Relaxed structures from a DFT study of C on O's site next to La on Hf's site in HfO2 (Pca21); at a 4-fold site of O

They can include metastable forms, forms that only their symmetry keeps from distorting, and reference structures, such as a clean host or a free molecule. Many lattices were held, and may come from another functional. Learned potentials proposed many of the starting structures, and made any amorphous part.

A supercell with the defect (1 C, 31 Hf, 1 La and 63 O atoms, charge +1), relaxed in r2SCAN:
96
Lattice="10.4922 0 0 0 5.0301 10.1176 5.2461 -10.0602 0" pbc="T T T"
Hf 5.419 -8.89 0.039
Hf 8.085 -1.153 0.022
Hf 13.193 -6.235 0.075
Hf 4.957 -3.608 0.288
O 6.676 -5.061 0.873
O 11.849 -5.205 1.302
O 9.293 -4.828 1.254
O 1.396 -0.181 1.263
O 6.619 -0.241 1.291
O 3.988 0.191 1.267
O 9.236 0.18 1.255
O 3.923 -4.926 1.419
O 3.417 -2.285 1.645
O 11.15 -7.929 1.815
O 8.544 -7.164 1.843
O 11.205 -2.836 1.825
O 8.584 -2.153 1.817
O 5.953 -7.913 1.863
O 13.692 -7.212 1.973
O 5.941 -2.861 1.964
Hf 10.334 -6.207 2.544
Hf 7.74 -3.842 2.501
Hf 4.962 -6.322 2.601
Hf 12.903 -3.853 2.584
Hf 10.331 -1.158 2.554
Hf 5.056 -1.128 2.581
Hf 7.641 1.132 2.587
Hf 2.465 1.167 2.563
O 6.485 -5.256 3.597
O 11.707 -5.221 3.81
O 3.819 -4.849 3.844
O 9.106 -4.831 3.766
O 1.241 -0.197 3.795
O 3.854 0.185 3.803
O 9.091 0.192 3.796
O 6.45 -0.214 3.854
O 7.228 -2.904 4.329
O 12.404 -2.842 4.344
O 4.526 -2.183 4.331
O 9.818 -7.192 4.366
O 15.036 -7.203 4.403
O 9.809 -2.145 4.357
O 1.936 2.151 4.362
O 7.162 2.161 4.385
Hf 8.058 -6.21 5.016
Hf 5.439 -3.89 4.981
Hf 13.264 -6.187 5.072
Hf 10.665 -3.843 5.06
Hf 2.832 -1.174 5.124
Hf 8.055 -1.188 5.071
Hf 10.696 1.149 5.067
Hf 5.427 1.192 5.142
O 6.635 -5.316 6.231
O 11.883 -5.223 6.318
O 9.243 -4.81 6.28
O 14.532 -4.843 6.322
O 11.89 -0.211 6.337
O 6.808 -0.066 6.336
O 9.329 0.197 6.313
O 3.954 0.301 6.325
O 6.02 -2.989 6.717
O 11.177 -2.913 6.892
O 3.273 -2.207 6.865
O 8.585 -2.128 6.898
O 0.689 2.144 6.893
O 3.328 2.902 6.872
O 8.582 2.916 6.898
O 5.992 2.178 6.955
Hf 10.313 -6.173 7.537
Hf 7.692 -3.862 7.493
Hf 15.603 -6.174 7.562
Hf 12.964 -3.876 7.58
Hf 10.383 -1.176 7.569
Hf 2.456 1.185 7.593
Hf 7.857 1.208 7.551
La 5.244 -1.152 7.818
O 6.5 -5.161 8.815
O 9.11 -4.741 8.83
O 9.207 0.194 8.813
O 11.773 -5.339 8.868
O 14.384 -4.812 8.865
O 11.722 -0.204 8.874
O 3.69 0.294 9.045
O 7.055 -2.69 9.273
O 4.501 3.008 9.341
O 12.413 -2.927 9.412
O 9.873 -2.192 9.411
O 1.876 2.247 9.389
O 9.737 2.858 9.378
C 6.666 0.463 9.56
O 7.169 1.874 9.566
O 4.459 -2.167 9.776
Hf 10.694 -3.925 10.109
Hf 8.233 -1.221 10.091
Hf 10.696 1.193 10.106
Hf 2.767 3.95 10.062

A supercell with the defect (1 C, 31 Hf, 1 La and 63 O atoms, charge +1), relaxed in HSE06:
96
Lattice="10.4922 0 0 0 5.0301 10.1176 5.2461 -10.0602 0" pbc="T T T"
Hf 10.691 -8.951 -0.001
Hf 5.415 -8.886 0.046
Hf 8.087 -1.155 0.026
Hf 13.194 -6.243 0.081
Hf 4.948 -3.62 0.297
O 6.702 -5.015 0.83
O 11.859 -5.199 1.308
O 9.304 -4.838 1.257
O 1.408 -0.168 1.268
O 6.631 -0.226 1.294
O 3.998 0.178 1.272
O 9.25 0.165 1.257
O 3.936 -4.94 1.432
O 3.42 -2.301 1.637
O 5.954 -7.896 1.85
O 11.154 -7.917 1.805
O 8.546 -7.174 1.821
O 11.214 -2.829 1.817
O 8.591 -2.165 1.804
O 5.95 -2.842 1.936
O 13.699 -7.23 1.957
Hf 10.328 -6.209 2.548
Hf 7.734 -3.835 2.505
Hf 4.946 -6.341 2.633
Hf 12.901 -3.856 2.594
Hf 10.329 -1.164 2.559
Hf 5.055 -1.132 2.587
Hf 7.635 1.134 2.596
Hf 2.462 1.173 2.568
O 6.46 -5.238 3.59
O 11.687 -5.213 3.817
O 9.085 -4.844 3.771
O 1.222 -0.185 3.797
O 3.833 0.169 3.804
O 9.073 0.176 3.799
O 3.795 -4.868 3.86
O 6.431 -0.203 3.857
O 7.164 -7.894 4.347
O 9.8 -7.209 4.348
O 7.213 -2.892 4.31
O 12.39 -2.833 4.334
O 4.513 -2.2 4.313
O 9.796 -2.158 4.344
O 15.015 -7.222 4.408
O 7.148 2.17 4.374
Hf 8.059 -6.218 5.029
Hf 5.434 -3.888 4.993
Hf 13.252 -6.193 5.094
Hf 10.66 -3.839 5.069
Hf 2.83 -1.184 5.13
Hf 8.051 -1.196 5.075
Hf 10.696 1.146 5.079
Hf 5.421 1.197 5.148
O 6.645 -5.307 6.236
O 11.89 -5.21 6.328
O 14.542 -4.852 6.332
O 9.253 -4.821 6.289
O 11.899 -0.205 6.341
O 6.81 -0.065 6.337
O 9.337 0.185 6.315
O 3.961 0.291 6.33
O 6.038 -2.974 6.703
O 11.188 -2.899 6.877
O 3.286 -2.22 6.852
O 8.598 -2.14 6.883
O 0.701 2.149 6.885
O 6.001 2.193 6.93
O 3.339 2.889 6.86
O 8.592 2.907 6.898
Hf 10.315 -6.179 7.55
Hf 7.692 -3.857 7.501
Hf 7.862 1.2 7.548
Hf 15.604 -6.18 7.573
Hf 12.965 -3.87 7.588
Hf 10.388 -1.178 7.576
Hf 2.46 1.184 7.601
La 5.246 -1.15 7.821
O 6.493 -5.151 8.82
O 9.1 -4.753 8.839
O 9.208 0.189 8.814
O 11.762 -5.329 8.876
O 14.372 -4.822 8.868
O 11.717 -0.198 8.879
O 3.685 0.279 9.052
O 7.047 -2.672 9.259
O 4.491 2.989 9.335
O 12.396 -2.915 9.398
O 9.858 -2.2 9.398
O 1.872 2.252 9.377
O 9.745 2.858 9.379
C 6.67 0.508 9.54
O 7.186 1.891 9.527
O 4.442 -2.186 9.746
Hf 8.233 -1.215 10.085
Hf 10.699 1.197 10.113
Hf 2.767 3.944 10.071

A supercell with the defect (1 C, 31 Hf, 1 La and 63 O atoms, charge +1), relaxed in PBEsol:
96
Lattice="10.4922 0 0 0 5.0301 10.1176 5.2461 -10.0602 0" pbc="T T T"
Hf 5.419 -8.893 0.036
Hf 8.085 -1.157 0.016
Hf 13.191 -6.238 0.075
Hf 4.949 -3.612 0.297
O 6.675 -5.041 0.847
O 11.848 -5.206 1.309
O 9.293 -4.828 1.258
O 1.394 -0.183 1.267
O 6.615 -0.247 1.293
O 3.984 0.191 1.271
O 9.232 0.179 1.259
O 3.918 -4.931 1.43
O 3.419 -2.288 1.639
O 11.147 -7.933 1.811
O 8.539 -7.162 1.836
O 11.206 -2.837 1.825
O 8.583 -2.154 1.816
O 5.951 -7.914 1.859
O 13.688 -7.216 1.97
O 5.941 -2.864 1.966
Hf 10.331 -6.209 2.541
Hf 7.74 -3.844 2.497
Hf 4.953 -6.332 2.612
Hf 12.899 -3.854 2.586
Hf 10.328 -1.157 2.551
Hf 5.053 -1.127 2.578
Hf 7.637 1.125 2.583
Hf 2.463 1.167 2.561
O 6.484 -5.259 3.596
O 11.704 -5.224 3.815
O 9.105 -4.83 3.77
O 1.243 -0.201 3.799
O 3.855 0.186 3.809
O 9.091 0.191 3.801
O 3.816 -4.852 3.853
O 6.449 -0.218 3.857
O 7.229 -2.909 4.328
O 12.404 -2.844 4.346
O 4.522 -2.187 4.324
O 9.814 -7.194 4.361
O 15.029 -7.207 4.408
O 9.809 -2.144 4.354
O 1.931 2.152 4.357
O 7.16 2.157 4.379
Hf 8.058 -6.209 5.013
Hf 5.44 -3.891 4.979
Hf 13.259 -6.189 5.076
Hf 10.665 -3.843 5.058
Hf 2.836 -1.176 5.126
Hf 8.054 -1.191 5.07
Hf 10.698 1.143 5.066
Hf 5.427 1.189 5.14
O 6.634 -5.314 6.234
O 11.882 -5.221 6.323
O 9.241 -4.809 6.284
O 14.532 -4.84 6.328
O 11.891 -0.211 6.342
O 6.8 -0.073 6.337
O 9.327 0.195 6.317
O 3.959 0.298 6.335
O 6.017 -2.978 6.715
O 11.18 -2.911 6.888
O 3.282 -2.203 6.867
O 8.587 -2.128 6.898
O 0.692 2.142 6.89
O 5.995 2.18 6.945
O 3.328 2.901 6.866
O 8.581 2.919 6.901
Hf 10.311 -6.172 7.534
Hf 7.685 -3.861 7.489
Hf 7.854 1.2 7.546
Hf 15.601 -6.176 7.562
Hf 12.965 -3.874 7.578
Hf 10.383 -1.176 7.568
Hf 2.458 1.182 7.592
La 5.244 -1.146 7.826
O 6.501 -5.16 8.817
O 9.108 -4.74 8.833
O 9.21 0.198 8.818
O 11.771 -5.338 8.87
O 14.383 -4.813 8.869
O 11.723 -0.206 8.879
O 3.691 0.286 9.052
O 7.048 -2.684 9.265
O 4.501 3.003 9.336
O 12.411 -2.93 9.41
O 9.873 -2.193 9.406
O 1.879 2.244 9.387
O 9.747 2.863 9.381
C 6.676 0.493 9.546
O 7.18 1.884 9.56
O 4.456 -2.169 9.769
Hf 10.695 -3.93 10.105
Hf 8.234 -1.219 10.082
Hf 10.699 1.192 10.105
Hf 2.769 3.951 10.059

A supercell with the defect (1 C, 31 Hf, 1 La and 63 O atoms, charge +1), relaxed in RPBE:
96
Lattice="10.4922 0 0 0 5.0301 10.1176 5.2461 -10.0602 0" pbc="T T T"
Hf 5.422 -8.889 0.031
Hf 8.085 -1.148 0.013
Hf 13.193 -6.231 0.063
Hf 4.963 -3.603 0.264
O 6.649 -5.11 0.889
O 9.279 -4.815 1.247
O 9.216 0.199 1.25
O 11.835 -5.217 1.292
O 6.602 -0.266 1.284
O 1.379 -0.197 1.256
O 3.972 0.211 1.261
O 3.904 -4.907 1.402
O 3.404 -2.257 1.665
O 11.135 -7.954 1.834
O 11.187 -2.85 1.841
O 8.567 -2.134 1.836
O 5.942 -7.94 1.886
O 8.528 -7.147 1.865
O 13.674 -7.187 1.998
O 5.921 -2.894 1.992
Hf 10.337 -6.21 2.535
Hf 7.743 -3.848 2.49
Hf 10.331 -1.151 2.548
Hf 4.974 -6.307 2.566
Hf 12.903 -3.847 2.574
Hf 5.053 -1.13 2.573
Hf 7.642 1.13 2.576
Hf 2.469 1.162 2.559
O 6.512 -5.281 3.594
O 11.726 -5.236 3.799
O 3.844 -4.83 3.825
O 9.129 -4.814 3.757
O 1.264 -0.217 3.791
O 3.879 0.204 3.804
O 9.11 0.21 3.791
O 6.47 -0.233 3.85
O 9.84 -7.172 4.389
O 15.063 -7.177 4.406
O 7.25 -2.927 4.354
O 12.426 -2.859 4.366
O 4.544 -2.163 4.354
O 9.829 -2.123 4.378
O 1.961 2.128 4.386
O 7.183 2.138 4.406
Hf 8.058 -6.203 4.999
Hf 13.274 -6.185 5.05
Hf 5.445 -3.89 4.969
Hf 10.67 -3.847 5.048
Hf 2.84 -1.17 5.126
Hf 8.057 -1.184 5.066
Hf 5.43 1.184 5.136
Hf 10.696 1.152 5.053
O 6.621 -5.326 6.221
O 11.874 -5.237 6.304
O 9.229 -4.795 6.267
O 14.516 -4.826 6.31
O 11.879 -0.219 6.33
O 6.792 -0.083 6.343
O 9.315 0.212 6.307
O 3.955 0.306 6.329
O 5.987 -2.997 6.74
O 11.162 -2.932 6.911
O 3.264 -2.177 6.903
O 8.566 -2.109 6.922
O 11.164 2.132 6.908
O 3.311 2.921 6.889
O 8.56 2.932 6.911
O 5.973 2.156 6.984
Hf 10.312 -6.166 7.52
Hf 15.598 -6.171 7.549
Hf 7.684 -3.863 7.48
Hf 12.966 -3.876 7.567
Hf 10.38 -1.174 7.558
Hf 2.456 1.185 7.582
Hf 7.845 1.208 7.551
La 5.248 -1.147 7.823
O 6.507 -5.175 8.806
O 9.12 -4.719 8.818
O 9.209 0.203 8.811
O 11.789 -5.353 8.855
O 14.4 -4.793 8.858
O 11.733 -0.214 8.865
O 3.708 0.303 9.027
O 7.061 -2.707 9.283
O 12.439 -2.95 9.436
O 9.899 -2.177 9.43
O 1.891 2.233 9.407
O 9.74 2.867 9.388
O 4.523 3.04 9.355
C 6.667 0.427 9.57
O 7.158 1.849 9.6
O 4.491 -2.131 9.813
Hf 10.698 -3.934 10.098
Hf 8.234 -1.23 10.085
Hf 10.695 1.189 10.097
Hf 2.767 3.958 10.052
